DFT results

Q: What does MACE-MPA-0 (machine-learned potential) give for Fe2CoNiB4 (space group Pm)?
A: The lowest zone-center optical phonon frequency (negative if imaginary) is 124.0 1/cm.